4H-SiC, complex of an oxygen interstitial and a phosphorus substitutional on carbon, 4H polytype, charge 0, spin 1/2, on the quasi-cubic site of C, about C1 symmetry, nucleus: Si with 4 C at 1.91 to 1.93 Å, 3.18 Å from the atom with the most spin; DD-PBE0 on HSE06 geometries (remark: this charge is never the stable one; probably depends on the cell's size; sensitive to the k-mesh); N↑ − N↓ in the atom's Voronoi cell: 0.010 electrons
Si, complex of a substitutional tellurium atom and a substitutional gold atom, charge 0, spin 1/2, about Cs symmetry, nucleus: Si with 4 Si at 2.36 to 2.37 Å, 5.9 Å from the atom with the most spin, mean of 2 alike; r2SCAN on HSE06 geometries; N↑ − N↓ in the atom's Voronoi cell: 0.036 electrons
HfO2 [Pca2_1], complex of an oxygen vacancy defect and an aluminum substitutional on hafnium, charge +2, spin 1/2, on the O site with 4 Hf at a mean 2.18 Å, about C1 symmetry, nucleus: Hf with 7 O at 2.04 to 2.50 Å, 2.5 Å from the atom with the most spin; HSE06 (remark: the electron may be partly the host's own); N↑ − N↓ in the atom's Voronoi cell: -0.005 electrons; d-orbital spin population in the atom's PAW sphere: -0.005 electrons
C [Fd-3m], substitutional tungsten atom, charge 0, spin 1, about Td symmetry, nucleus: W with 12 C at 1.86 to 2.59 Å, part of the defect and with the most spin; DD-PBE0 on HSE06 geometries; N↑ − N↓ in the atom's Voronoi cell: 1.322 electrons